Simulation summary

According to r2SCAN, S substituting for As in In3AlAs4 (I-42m) (1 in 16) has an a of 6.016 Å, a unit-cell parameter c of 11.95 Å, a ⟨d_NN⟩ (dopant site, 4-fold coordination) of 2.613 Å and a lattice volume change on a per-atom basis of 0.438 %.